Computed values

SnN$_{2}$Te$_{2}$ (space group C2/m, #12); r2SCAN+rVV10; reflectance (450 nm): 37 %; reflectance (550 nm): 32 %; reflectance (633 nm): 31 %; reflectance (650 nm): 31 %
Ba2HfS4 (space group I4/mmm); r2SCAN+rVV10; nearest neighbours (Hf–S): 2.46 Å; nearest neighbours (Ba–S): 3.07 Å
Cm2SiI2 (space group P-3m1); r2SCAN+rVV10; spin polarisation of current: 100 %
LaZn (space group Cmcm, #63); r2SCAN; resistivity times mean free path along worst axis: 29.8 ×10⁻¹⁶ Ω m²; spin polarisation of current: -12 %
W$_{2}$NiRh (space group Pmm2, #25); r2SCAN; unscreened plasma energy of free electrons: 5.53 eV; least unscreened plasma energy over polarisations: 4.25 eV; lowest plasmon: 15.13 eV; sunlight absorbed by an opaque piece: 38 %; daylight through a 10 nm film: 17 %; width of hyperbolic range: 0.00 eV
Cd5Te4Se (space group P3m1); r2SCAN+rVV10; distance to the next valence band: 0.00 eV
C10H11CoNO8 (space group P21, #4); r2SCAN+rVV10; electrons per atom (filled shells, C 2p): 2.3; band centre from the valence band top (filled shells, C 2p): -6.15 eV; electrons per atom (filled shells, O 2p): 4.7; band centre from the valence band top (filled shells, O 2p): -5.22 eV
La$_{4}$GeAs$_{2}$Te (space group P2/m, #10); r2SCAN+rVV10; permittivity at 633 nm (ε1): 6.3; permittivity at 633 nm (ε2): 7.8